DFT results

[r2SCAN+rVV10] amorphous SiN:H network in which H makes up 20% of the atoms (Si44N62H26 cell), reaction Si-H + NH3 → Si-NH2 + H2 of one molecule with one Si-H bond, cleavage of one 1.48 Å bond chosen for a low-lying transition state, the Si under attack having one H neighbor at 1.48 Å and three N at 1.72, 1.73 and 1.75 Å, the leaving H bonded to 1 Si (remark: not checked against measurements; the glass is a bond-switching model): energy of the molecule beside the bond before it reacts (relative to the free gas and the empty glass) = 0.27 eV
[scalar-relativistic MP2] pair of neutral O and P atoms in vacuum, zero of energy at infinitely separated atoms, lowest electronic state obtained (remark: not checked against measurements): interaction energy (0.8 Å apart) = 67.99 eV, interaction energy (0.9 Å apart) = 34.17 eV, interaction energy (1 Å apart) = 14.68 eV, interaction energy (1.1 Å apart) = 3.794 eV, interaction energy (1.2 Å apart) = -2.033 eV, interaction energy (1.3 Å apart) = -4.917 eV
[ωB97M-V/SMD//B3LYP-D4] hydrolysis of the Si–H bond of the silicon cluster model Si(SiH3)F2-H in water, extra explicit H2O: 3, medium: pure water, mechanism: associative (remark: this method missed its lab check; the change with temperature is unreliable): Gibbs energy barrier at 80 °C (largest rise from the reactants or any minimum reached first) = 73.1 kJ/mol, log10 of the Eyring rate per bond in s⁻¹ (80 °C, in pure water) = 2.1, Gibbs energy barrier at 160 °C (largest rise from the reactants or any minimum reached first) = 85.7 kJ/mol, log10 of the Eyring rate per bond in s⁻¹ (160 °C, in pure water) = 2.6
[PBE0-D3(BJ)//ωB97X-D3(BJ)] splitting of BeCl(g) into atomic beryllium and atomic chlorine (remark: not checked against measurements): bond dissociation energy at 0 K = 4.15 eV